Computed values

[LDA] orthorhombic SrHfO3 (Cmcm), Ag atom occupying a Sr lattice site (4-fold site), sublattice concentration 1/8 (remark: doubtful: it includes the strain energy of another functional's geometry): ΔE_sub = 7.8 eV
[r2SCAN] Ta3NbMo4 (P4/mmm), Zr substituting for Ta (site 3 of 3), 1 in 12: ΔE_sub = 0.7 eV
[vdW-DF2] tetragonal Pt2CuAl (P4/mmm), Sn atom occupying an Al lattice site, sublattice concentration 1/8 (remark: doubtful: it includes the strain energy of another functional's geometry): ΔE_sub = 2.1 eV
[r2SCAN] CuHf2Bi3 (P-4m2), Hg substituting for Cu, 1 in 4: ΔE_sub = -0.2 eV
[PBEsol] orthorhombic La2Co5B4 (Fmmm), Ru atom occupying a Co lattice site (site 1 of 3), sublattice concentration 1/15: ΔE_sub = -0.3 eV
[HSE06] Hf2ZrAgN (P2/m), P substituting for N, 1 in 6: ΔE_sub = 3.0 eV
[AM05] tetragonal Ca4BiTe2Br (I4/mmm), I atom occupying a Te lattice site, sublattice concentration 1/10 (remark: doubtful: it includes the strain energy of another functional's geometry): ΔE_sub = 0.7 eV
[MACE-MPA-0 (machine-learned potential)] cubic Ni2As (Fm-3m), Fe atom occupying a Ni lattice site, sublattice concentration 1/16: ΔE_sub = 0.4 eV